{"formula": "BaMgAsH", "sg": "P4/nmm", "xc": "GGA-PBEsol", "lattice constant a [Å]": 4.390, "lattice constant c [Å]": 9.230, "density [g/cm³]": 4.436, "mean distance to the nearest neighbour [Å]": 2.655}